Simulation summary

* amorphous SiO₂ with 4.1 OH per 100 Å² of surface, reaction [C2H5O]* + MoF6 → F* + [C2H5O]MoF5 at a full inhibitor layer of ethanol (bound by EtOH + OH* → C2H5O* + H2O; 3.4 per nm²), at a gas pressure of 10 Pa, in a 1.45 nm² simulation cell: transition-state theory on r²SCAN+rVV10 (remark: not checked against measurements; one patch of a glass that a learned potential made; the slab has a lower form; with estimated vibrations) Arrhenius Ea of the reaction from the adsorbed state at 400 °C 0.78 eV, log₁₀ of the Arrhenius prefactor for the surface reaction starting from the adsorbed state, in s⁻¹, at 400 °C 11.3, log10 of the first-order rate constant for reaction of the adsorbed species, in s⁻¹, at 400 °C 5.4, decadic logarithm of the reverse reaction rate constant, k in s⁻¹, at 400 °C 1.7, base-10 logarithm of the reactive sticking coefficient, 400 °C -7.8